Calculated properties

When RuPb2 (100) (No. 136) (thickness t = 10.1 Å) is calculated with r²SCAN+SOC, the density of states within about 0.2 eV of the Fermi energy is 0.637 states/eV per atom.
We ran HSE06@PBE on the (110) surface plane of zinc monoselenide (ZnSe) (thickness t = 10.1 Å) and found that its calculated minimum direct energy gap is 2.669 eV. Measurements on bulk ZnSe (zincblende, F-43m) find a band gap of 2.7 eV (298 K).
We ran HSE06@PBE on CaZnO2 (No. 115) and found that its calculated largest spacing between adjacent energy levels near the Fermi level is 2.890 eV and its calculated E_LUMO − E_HOMO is 2.890 eV.
When Ge3C2 (No. 8) is calculated with PET-OMat-S (machine-learned potential), the average volume per atom is 14 Å3/atom.
When N_i^× in B1 niobium(IV) carbide (54 atoms/cell) is calculated with r²SCAN+rVV10, the density of states within about 0.4 eV of the Fermi energy is 0.336 states/eV per atom.
When Se_I in antimony sulphoiodide (SbSI) (No. 62) (1/8 substitution) is calculated with DFT (LDA) (remark: doubtful: it includes the strain energy of another functional's geometry), the ΔE_sub is 2.1 eV.
We ran MACE-MPA-0 (machine-learned potential) on V_In^× in ordered Zr2In0.5Al0.5N (No. 187) ((0001) biaxial strain ε = -2%, 32-atom cell, relative to the pure elements) and found that its ΔEf is 1.6 eV.
When ordered GaP0.5Sb0.5 (11-20) (No. 156) (thickness t = 6.2 Å) is calculated with DFT-PBEsol (remark: doubtful: it includes the strain energy of another functional's geometry), the surface formation energy is 0.6 J m-2.
We ran AM05 on HgTiN2 (No. 156) (remark: doubtful) and found that its mh* (harmonic average over directions) is 1.850 m_0.
When Ta_Mo^× in a sheet of TaMoS4 (36-atom cell, chemical potentials of the pure elements) is calculated with DFT-r2SCAN, the ΔEf is -0.7 eV.
We ran DFT-PBE on TiAl2 (100) (No. 65) (thickness t = 5.9 Å) and found that its ⟨dNN⟩ is 2.761 Å, its geometric slab thickness excluding atomic radii is 4.116 Å and its shortest interatomic distance is 2.735 Å.
We ran PET-MAD-S 1.6 (machine-learned potential) on KSbS2 (No. 15) and found that its average volume per atom is 30 Å3/atom.